formula; symmetry; case; method; remark; result
trigonal Hg2Zn4Se3Te3; P3m1; -; PBE0; -; theoretical band gap 0.8 eV
monoclinic ordered In0.5Ga0.5Se0.75Te0.25; Cm; (100) plane strained biaxially by -1%; SevenNet-0+D3(BJ) (machine-learned potential); -; "elastic strain energy 1.470 meV/atom; average in-plane stress (σxx + σyy)/2 (tensile > 0) -0.845 GPa"
SrCaAsBr; R3m; -; mBEEF; -; E_form -1.8 eV/atom
cubic TaFeIrAl; F-43m; -; mBEEF; -; average volume per atom 14 Å3/atom
NbTi3C2N2; I4/mmm; -; HSE06; -; average volume per atom 10 Å3/atom
cubic ordered Na2Se0.25S0.75; Pm-3m; -; PET-OMAD-S (machine-learned potential); -; E_form -1.1 eV/atom
trigonal In3Ga3S3TeSe2; P31m; -; PBEsol+D3(BJ); doubtful: the gap is so narrow that the bands may be inverted; reciprocal of the direction-averaged inverse hole effective mass 0.188 m₀
orthorhombic Cu2HgGeSe2Te2; Fmm2; (010) plane strained biaxially by -0.8%; PET-OMAD-S (machine-learned potential); -; frequency of the lowest Γ-point optical mode (negative values denote imaginary frequencies) 29.97 cm-1
tetragonal ordered In0.5Al0.5P0.75As0.25; P-4m2; -; PET-OMAD-S (machine-learned potential); -; E_form -0.4 eV/atom
orthorhombic Mg4N2Se; Cmcm; -; DD-r²SCANH; -; theoretical band gap 2.4 eV
tetragonal ordered Ca2Sb0.5As0.5; P4/mmm; -; AM05; -; density of states within about 0.2 eV of the Fermi energy 0.596 states/eV per atom
CdZn7S5Se3; P3m1; -; PET-OMat-S+D3(BJ) (machine-learned potential); -; bulk elastic modulus 68 GPa